Simulation summary

With r2SCAN, we obtain for Cd(In) in chalcopyrite copper indium telluride (1 in 8) a mean distance from the doped site to its 4 nearest neighbours of 2.821 Å and a change in volume per atom of -0.410 %.
With r2SCAN, we obtain for Au(Si) in cristobalite silicon dioxide [P41212] (25% Au) a mean distance from the doped site to its 4 nearest neighbours of 1.948 Å and a change in volume per atom of -4.747 %.